At the r²SCAN+rVV10 level, a surface Si atom (bonded to 4 Ni and Si, and to O of the adsorbate; 0.1 Å above the adsorbate-free surface's top heavy atom) beside intact adsorbed SiMe3(OMe) on bare NiSi(010), in the setting Pnma, whose b is the shortest axis (coverage 0.89 per nm²) (remark: the thin slab distorts; the surface is metastable, as it has a lower form) shows a shortest bond length Si-Ni of 2.23 Å, a longest bond length Si-Ni of 2.41 Å, a bond length Si-Si of 2.47 Å and a bond length Si-O (to the adsorbate) of 1.89 Å.